Computed values

- zircon-type hafnium(IV) silicate, Ti$_{\mathrm{Hf}}$, charge -2, spin 1, about Cs symmetry, nucleus: O with 1 Si at 1.60 Å, 1 Hf at 2.15 Å and 1 Ti at 2.19 Å, 2.19 Å from the atom with the most spin, mean of 2 alike: r2SCAN on HSE06 geometries (remark: in a test radical the isotropic part was over 25% off the all-electron value) isotropic hyperfine interaction with the oxygen-17 nucleus 0.44 MHz, ¹⁷O dipolar hyperfine coupling T (A∥ = a$_{iso}$ + 2T) 0.40 MHz
- β-trisilicon tetranitride, C$_{\mathrm{Si}}$–Ti$_{\mathrm{Si}}$, charge +1, spin 1/2, about C1 symmetry, nucleus: Ti with 4 N at 1.85 to 1.97 Å, part of the defect, 3.33 Å from the atom with the most spin: PBEsol on HSE06 geometries N↑ − N↓ in the atom's Voronoi cell 0.002 electrons